According to r2SCAN meta-GGA, a Sr5CaO6(131) slab (space group #12) has an ionization energy of 3.78 eV.

At the the study of doping limits (r2SCAN, against HSE06's band edges) level, Cu2CdSnTeS3 (space group Cm) shows an E_CBM − E_pin for n-type doping of 0.15 eV and a p-type doping limit above the VBM of 0.14 eV.

At the the study of a defect (r2SCAN+rVV10, against HSE06's band edges) level, Sr on Sc's site in ScInSe2 (space group R-3m) shows a defect formation energy (DFE) with EF at the center of the band gap, under defect-favoring growth conditions of 0.56 eV.

At the the study of a defect in HSE06 (with r2SCAN's lattice and size correction) level, strontium at the sodium position (Sr_{Na}) in Na3ErV2O8 (space group #14) (remark: 4f levels left out) shows a donor ionisation energy EC − ED calculated with HSE06 of 1.23 eV and a HSE06-calculated depth ΔE of the deepest defect level from the closer of Ec and Ev of 1.23 eV.

At the r2SCAN meta-GGA level, the (211) surface of LaIn3 (space group Pm-3m) shows a specific surface energy of 0.67 J m⁻².

According to r2SCAN meta-GGA, Sr2Rh2Ga (space group #15) has a density ρ of 6.52 g/cm³, an energy relative to competing phases of -14 meV atom⁻¹, an atomisation energy per atom of 3.99 eV/atom and a density of states at the Fermi level of 0.38 per eV per atom.

According to HSE06 hybrid DFT, BaY2Te4 (space group #62) has a theoretical minimum direct band gap of 1.42 eV and a theoretical Eg (with SOC) of 1.18 eV.

According to r2SCAN+U+rVV10, the (121) surface of TmCrO3 (space group Pnma) (remark: about 0.3 eV less on a face of like energy; 4f levels left out) has a depth of the conduction band minimum below the vacuum level in semilocal DFT of 3.05 eV and a semi-local DFT ionization potential (IP) of 6.08 eV.

At the r2SCANh level, Sn16O31Te (space group #42) (NSP calculation) shows a density ρ of 6.98 g/cm³.

According to r2SCAN+rVV10, Sc2AuAl3 (space group #25) has a shear modulus G of 67 GPa and an E of 163 GPa.

According to r2SCAN meta-GGA, orthorhombic Cu3Ge has a heat of formation of 0.02 eV/atom.

According to r2SCAN+rVV10, a neutral tellurium vacancy (V_{Te}) in AgMg2AlTe4 (space group #121) (Te-rich) has a defect formation energy of 3.09 eV.